Computed values

Task: estimate the r2SCAN + spin-orbit coupling result for p-type carriers in strontium stannate (R-3c).
Answer: Seebeck coefficient at 300 K (doping 1e+18 per cm³) 683 μV/K, Seebeck coefficient at 300 K (doping 1e+19 per cm³) 485 μV/K, Seebeck coefficient at 300 K (doping 1e+20 per cm³) 291 μV/K and Seebeck coefficient at 300 K (doping 1e+21 per cm³) 125 μV/K

Q: What does r2SCAN + spin-orbit coupling give for conduction electrons in AgInSSe (Cc) (remark: The undoped crystal's own electrons and holes change the coefficient by 10 μV/K or more up to 10¹⁸ per cm³ at 900 K, and the second set's often at heavier doping and lower temperature too. Those values hang on the gap, and on giving electrons and holes the same relaxation time. r2SCAN usually makes a gap too narrow. HSE06 gives these bands a gap of 1.22 eV)?
A: The Seebeck coefficient at 300 K (doping 1e+18 per cm³) is -214 μV/K, the Seebeck coefficient at 300 K (doping 1e+19 per cm³) is -74 μV/K and the Seebeck coefficient at 300 K (doping 1e+20 per cm³) is -23 μV/K.

Q: What does HSE06 + spin-orbit coupling give for conduction electrons in F8Ge2Zr (C2/m)?
A: The Seebeck coefficient at 300 K (doping 1e+18 per cm³) is -689 μV/K, the Seebeck coefficient at 300 K (doping 1e+19 per cm³) is -491 μV/K, the Seebeck coefficient at 300 K (doping 1e+20 per cm³) is -293 μV/K and the Seebeck coefficient at 300 K (doping 1e+21 per cm³) is -102 μV/K.

Q: What does r2SCAN + spin-orbit coupling give for conduction electrons in Rh2O3(III)-type indium sesquioxide?
A: The Seebeck coefficient at 300 K (doping 1e+18 per cm³) is -278 μV/K, the Seebeck coefficient at 300 K (doping 1e+19 per cm³) is -110 μV/K and the Seebeck coefficient at 300 K (doping 1e+20 per cm³) is -29 μV/K.

Q: What does r2SCAN + spin-orbit coupling give for conduction electrons in Bi2SSe2 (R3m) (remark: The undoped crystal's own electrons and holes change the coefficient by 10 μV/K or more up to 10¹⁹ per cm³ at 600 K and up to 10¹⁹ at 900 K, and the second set's often at heavier doping and lower temperature too. Those values hang on the gap, and on giving electrons and holes the same relaxation time. r2SCAN usually makes a gap too narrow. HSE06 gives these bands a gap of 0.38 eV)?
A: The Seebeck coefficient at 300 K (doping 1e+18 per cm³) is -294 μV/K, the Seebeck coefficient at 300 K (doping 1e+19 per cm³) is -126 μV/K and the Seebeck coefficient at 300 K (doping 1e+20 per cm³) is -48 μV/K.

Task: estimate the r2SCAN + spin-orbit coupling result for conduction electrons in barium indium telluride (BaIn2Te4) (Cccm).
Answer: Seebeck coefficient at 300 K (doping 1e+18 per cm³) -333 μV/K, Seebeck coefficient at 300 K (doping 1e+19 per cm³) -152 μV/K and Seebeck coefficient at 300 K (doping 1e+20 per cm³) -50 μV/K

Task: estimate the r2SCAN + spin-orbit coupling result for p-type carriers in rubidium scandium chloride (Rb3ScCl6) (Fm-3m).
Answer: Seebeck coefficient at 300 K (doping 1e+18 per cm³) 752 μV/K, Seebeck coefficient at 300 K (doping 1e+19 per cm³) 554 μV/K, Seebeck coefficient at 300 K (doping 1e+20 per cm³) 355 μV/K and Seebeck coefficient at 300 K (doping 1e+21 per cm³) 158 μV/K

Q: What does HSE06 + spin-orbit coupling give for electrons in Ag3(SeO4)F (P-43m)?
A: The Seebeck coefficient at 300 K (doping 1e+18 per cm³) is -365 μV/K, the Seebeck coefficient at 300 K (doping 1e+19 per cm³) is -178 μV/K and the Seebeck coefficient at 300 K (doping 1e+20 per cm³) is -52 μV/K.

Task: estimate the HSE06 + spin-orbit coupling result for conduction electrons in O14P4Rh2Sr (P-1).
Answer: Seebeck coefficient at 300 K (doping 1e+18 per cm³) -619 μV/K, Seebeck coefficient at 300 K (doping 1e+19 per cm³) -422 μV/K, Seebeck coefficient at 300 K (doping 1e+20 per cm³) -237 μV/K and Seebeck coefficient at 300 K (doping 1e+21 per cm³) -94 μV/K

Task: estimate the HSE06 + spin-orbit coupling result for holes in CdBeTe2 (Pmn21).
Answer: Seebeck coefficient at 300 K (doping 1e+18 per cm³) 399 μV/K, Seebeck coefficient at 300 K (doping 1e+19 per cm³) 215 μV/K, Seebeck coefficient at 300 K (doping 1e+20 per cm³) 91 μV/K and Seebeck coefficient at 300 K (doping 1e+21 per cm³) 23 μV/K

Q: What does HSE06 + spin-orbit coupling give for conduction electrons in sodium metastannate (C2/c)?
A: The Seebeck coefficient at 300 K (doping 1e+18 per cm³) is -358 μV/K, the Seebeck coefficient at 300 K (doping 1e+19 per cm³) is -173 μV/K and the Seebeck coefficient at 300 K (doping 1e+20 per cm³) is -50 μV/K.

Task: estimate the r2SCAN + spin-orbit coupling result for p-type carriers in silver zinc indium sulfide (AgZn3InS5) (P1).
Answer: Seebeck coefficient at 300 K (doping 1e+18 per cm³) 546 μV/K, Seebeck coefficient at 300 K (doping 1e+19 per cm³) 351 μV/K, Seebeck coefficient at 300 K (doping 1e+20 per cm³) 177 μV/K and Seebeck coefficient at 300 K (doping 1e+21 per cm³) 68 μV/K

Task: estimate the HSE06 + spin-orbit coupling result for conduction electrons in C4H8Cl2GeO2 (C2/c).
Answer: Seebeck coefficient at 300 K (doping 1e+18 per cm³) -622 μV/K, Seebeck coefficient at 300 K (doping 1e+19 per cm³) -424 μV/K, Seebeck coefficient at 300 K (doping 1e+20 per cm³) -232 μV/K and Seebeck coefficient at 300 K (doping 1e+21 per cm³) -78 μV/K

Q: What does HSE06 + spin-orbit coupling give for p-type carriers in barium zirconium tantalum sulfide (Ba2ZrTaS6) (P2_1/c)?
A: The Seebeck coefficient at 300 K (doping 1e+18 per cm³) is -9 μV/K, the Seebeck coefficient at 300 K (doping 1e+19 per cm³) is -9 μV/K, the Seebeck coefficient at 300 K (doping 1e+20 per cm³) is -10 μV/K and the Seebeck coefficient at 300 K (doping 1e+21 per cm³) is -12 μV/K.

Q: What does HSE06 + spin-orbit coupling give for holes in tetragonal BaTiO3 (P4mm)?
A: The Seebeck coefficient at 300 K (doping 1e+18 per cm³) is 637 μV/K, the Seebeck coefficient at 300 K (doping 1e+19 per cm³) is 439 μV/K, the Seebeck coefficient at 300 K (doping 1e+20 per cm³) is 246 μV/K and the Seebeck coefficient at 300 K (doping 1e+21 per cm³) is 74 μV/K.

Task: estimate the HSE06 + spin-orbit coupling result for p-type carriers in barytocalcite barium calcium carbonate.
Answer: Seebeck coefficient at 300 K (doping 1e+18 per cm³) 645 μV/K, Seebeck coefficient at 300 K (doping 1e+19 per cm³) 447 μV/K, Seebeck coefficient at 300 K (doping 1e+20 per cm³) 252 μV/K and Seebeck coefficient at 300 K (doping 1e+21 per cm³) 79 μV/K

Task: estimate the r2SCAN + spin-orbit coupling result for conduction electrons in indium iridium selenide (InIrSe3) (R-3) (remark: The undoped crystal's own electrons and holes change the coefficient by 10 μV/K or more up to 10¹⁹ per cm³ at 600 K and up to 10¹⁹ at 900 K, and the second set's often at heavier doping and lower temperature too. Those values hang on the gap, and on giving electrons and holes the same relaxation time. r2SCAN usually makes a gap too narrow. HSE06 gives these bands a gap of 0.73 eV).
Answer: Seebeck coefficient at 300 K (doping 1e+18 per cm³) -245 μV/K, Seebeck coefficient at 300 K (doping 1e+19 per cm³) -92 μV/K and Seebeck coefficient at 300 K (doping 1e+20 per cm³) -34 μV/K

Q: What does HSE06 + spin-orbit coupling give for p-type carriers in K4P2PdS8 (P-1)?
A: The Seebeck coefficient at 300 K (doping 1e+18 per cm³) is 671 μV/K, the Seebeck coefficient at 300 K (doping 1e+19 per cm³) is 473 μV/K, the Seebeck coefficient at 300 K (doping 1e+20 per cm³) is 276 μV/K and the Seebeck coefficient at 300 K (doping 1e+21 per cm³) is 98 μV/K.

Task: estimate the HSE06 + spin-orbit coupling result for p-type carriers in cesium yttrium molybdenum oxide (CsYMo2O8) (P2/c).
Answer: Seebeck coefficient at 300 K (doping 1e+18 per cm³) 746 μV/K, Seebeck coefficient at 300 K (doping 1e+19 per cm³) 548 μV/K, Seebeck coefficient at 300 K (doping 1e+20 per cm³) 350 μV/K and Seebeck coefficient at 300 K (doping 1e+21 per cm³) 153 μV/K

Q: What does HSE06 + spin-orbit coupling give for holes in AgBi2Se3Cl (P21/m)?
A: The Seebeck coefficient at 300 K (doping 1e+18 per cm³) is 629 μV/K, the Seebeck coefficient at 300 K (doping 1e+19 per cm³) is 432 μV/K, the Seebeck coefficient at 300 K (doping 1e+20 per cm³) is 242 μV/K and the Seebeck coefficient at 300 K (doping 1e+21 per cm³) is 74 μV/K.

Task: estimate the r2SCAN + spin-orbit coupling result for p-type carriers in strontium tin telluride (SrSn3Te4) (P4/mmm) (remark: The undoped crystal's own electrons and holes change the coefficient by 10 μV/K or more up to 10¹⁸ per cm³ at 600 K and up to 10¹⁹ at 900 K, and the second set's often at heavier doping and lower temperature too. Those values hang on the gap, and on giving electrons and holes the same relaxation time. r2SCAN usually makes a gap too narrow. HSE06 gives these bands a gap of 0.29 eV).
Answer: Seebeck coefficient at 300 K (doping 1e+18 per cm³) 210 μV/K, Seebeck coefficient at 300 K (doping 1e+19 per cm³) 163 μV/K and Seebeck coefficient at 300 K (doping 1e+20 per cm³) 70 μV/K

Task: estimate the r2SCAN + spin-orbit coupling result for holes in Ba2V2O7 (C2/m).
Answer: Seebeck coefficient at 300 K (doping 1e+18 per cm³) 699 μV/K, Seebeck coefficient at 300 K (doping 1e+19 per cm³) 501 μV/K, Seebeck coefficient at 300 K (doping 1e+20 per cm³) 307 μV/K and Seebeck coefficient at 300 K (doping 1e+21 per cm³) 135 μV/K

Task: estimate the HSE06 + spin-orbit coupling result for p-type carriers in barium lanthanum zinc oxide (BaLa2ZnO5) (I4/mcm).
Answer: Seebeck coefficient at 300 K (doping 1e+18 per cm³) 526 μV/K, Seebeck coefficient at 300 K (doping 1e+19 per cm³) 332 μV/K, Seebeck coefficient at 300 K (doping 1e+20 per cm³) 170 μV/K and Seebeck coefficient at 300 K (doping 1e+21 per cm³) 71 μV/K

Task: estimate the HSE06 + spin-orbit coupling result for p-type carriers in strontium disilicide (P4_332).
Answer: Seebeck coefficient at 300 K (doping 1e+18 per cm³) 116 μV/K, Seebeck coefficient at 300 K (doping 1e+19 per cm³) 141 μV/K, Seebeck coefficient at 300 K (doping 1e+20 per cm³) 82 μV/K and Seebeck coefficient at 300 K (doping 1e+21 per cm³) 29 μV/K

Task: estimate the r2SCAN + spin-orbit coupling result for p-type carriers in lanthanum silver bismuth sulfide (LaAg2BiS4) (P2/m) (remark: The undoped crystal's own electrons and holes change the coefficient by 10 μV/K or more up to 10¹⁹ per cm³ at 900 K, and the second set's often at heavier doping and lower temperature too. Those values hang on the gap, and on giving electrons and holes the same relaxation time. r2SCAN usually makes a gap too narrow. HSE06 gives these bands a gap of 1.05 eV).
Answer: Seebeck coefficient at 300 K (doping 1e+18 per cm³) 517 μV/K, Seebeck coefficient at 300 K (doping 1e+19 per cm³) 330 μV/K, Seebeck coefficient at 300 K (doping 1e+20 per cm³) 178 μV/K and Seebeck coefficient at 300 K (doping 1e+21 per cm³) 50 μV/K

Task: estimate the r2SCAN + spin-orbit coupling result for p-type carriers in As2Ni4Sb2Zr3 (I-42m) (remark: The undoped crystal's own electrons and holes change the coefficient by 10 μV/K or more up to 10¹⁸ per cm³ at 600 K and up to 10²⁰ at 900 K, and the second set's often at heavier doping and lower temperature too. Those values, of which some even have their sign reversed, hang on the gap, and on giving electrons and holes the same relaxation time. r2SCAN usually makes a gap too narrow. HSE06 gives these bands a gap of 0.75 eV).
Answer: Seebeck coefficient at 300 K (doping 1e+18 per cm³) 604 μV/K, Seebeck coefficient at 300 K (doping 1e+19 per cm³) 407 μV/K, Seebeck coefficient at 300 K (doping 1e+20 per cm³) 217 μV/K and Seebeck coefficient at 300 K (doping 1e+21 per cm³) 73 μV/K

Task: estimate the r2SCAN + spin-orbit coupling result for p-type carriers in strontium zinc hafnium nitride (SrZnHf2N4) (Cmcm) (remark: The undoped crystal's own electrons and holes change the coefficient by 10 μV/K or more up to 10¹⁸ per cm³ at 900 K, and the second set's often at heavier doping and lower temperature too. Those values hang on the gap, and on giving electrons and holes the same relaxation time. r2SCAN usually makes a gap too narrow. HSE06 gives these bands a gap of 1.57 eV).
Answer: Seebeck coefficient at 300 K (doping 1e+18 per cm³) 480 μV/K, Seebeck coefficient at 300 K (doping 1e+19 per cm³) 293 μV/K, Seebeck coefficient at 300 K (doping 1e+20 per cm³) 175 μV/K and Seebeck coefficient at 300 K (doping 1e+21 per cm³) 95 μV/K

Task: estimate the r2SCAN + spin-orbit coupling result for conduction electrons in BBa3O3P (P6_3/mmc).
Answer: Seebeck coefficient at 300 K (doping 1e+18 per cm³) -561 μV/K, Seebeck coefficient at 300 K (doping 1e+19 per cm³) -364 μV/K, Seebeck coefficient at 300 K (doping 1e+20 per cm³) -176 μV/K and Seebeck coefficient at 300 K (doping 1e+21 per cm³) -62 μV/K

Q: What does HSE06 + spin-orbit coupling give for conduction electrons in bismuth trisulfide (R-3m)?
A: The Seebeck coefficient at 300 K (doping 1e+18 per cm³) is -330 μV/K, the Seebeck coefficient at 300 K (doping 1e+19 per cm³) is -153 μV/K and the Seebeck coefficient at 300 K (doping 1e+20 per cm³) is -54 μV/K.

Q: What does HSE06 + spin-orbit coupling give for conduction electrons in Ruddlesden-Popper Ca3O7Ti2?
A: The Seebeck coefficient at 300 K (doping 1e+18 per cm³) is -573 μV/K, the Seebeck coefficient at 300 K (doping 1e+19 per cm³) is -375 μV/K, the Seebeck coefficient at 300 K (doping 1e+20 per cm³) is -184 μV/K and the Seebeck coefficient at 300 K (doping 1e+21 per cm³) is -36 μV/K.

Q: What does HSE06 + spin-orbit coupling give for holes in Cu3PSe3S (Cm)?
A: The Seebeck coefficient at 300 K (doping 1e+18 per cm³) is 447 μV/K, the Seebeck coefficient at 300 K (doping 1e+19 per cm³) is 260 μV/K, the Seebeck coefficient at 300 K (doping 1e+20 per cm³) is 126 μV/K and the Seebeck coefficient at 300 K (doping 1e+21 per cm³) is 62 μV/K.

Task: estimate the HSE06 + spin-orbit coupling result for conduction electrons in strontium magnesium silicide (SrMgSi) (Pnma).
Answer: Seebeck coefficient at 300 K (doping 1e+18 per cm³) -400 μV/K, Seebeck coefficient at 300 K (doping 1e+19 per cm³) -208 μV/K, Seebeck coefficient at 300 K (doping 1e+20 per cm³) -74 μV/K and Seebeck coefficient at 300 K (doping 1e+21 per cm³) -48 μV/K